Computed values

Compound, Symmetry, Case, Method, Electron work function [eV]
MoPtPd, -, "(110)-oriented film, about 11 Å thick, orientation given in the ordered crystal's axes, with gold in place of the outermost palladium", LDA, 5.30
Hf5In2, -, "(100) film, about 13 Å thick ({211} on the underlying cubic axes), with Sc for the outermost Hf", r²SCAN, 3.31
Zn2ZrGe2(001) surface, Cmcm, 5.7 Å thick, HSE06, 4.49
ScZrIn, -, "(100)-oriented film, ~8 Å thick, outermost In replaced by Pb", r²SCAN, 3.13
L12 Pt3Al(311) surface, -, 4.7 Å thick, HISS, 5.29
NiAuIn2, -, "(11-20)-oriented film, ~8 Å thick, outermost In replaced by Sn", MGGAC, 4.66
SrIrBN, P4/nmm, "(100) surface, 9.4 Å film", r2SCAN+SOC, 3.65
CaRuCuSi2(100) surface, I-4m2, 8.0 Å thick, r2SCAN+SOC, 3.94
Ta2Mo3S10, -, "neutral Mo-on-Ta antisite (site 2 of 2) in a sheet, 30-atom cell", optB88-vdW, 6.11
ZrTiTe3(010) surface, P2_1/m, 9.5 Å thick, PBEsol, 4.52
Hf2Zn3, -, "(001)-oriented film, ~8 Å thick, outermost Zn replaced by In", HSE06, 4.27
Zr2Ta3Si4(010) surface, P2_1/c, 3.4 Å thick, HSE06, 3.96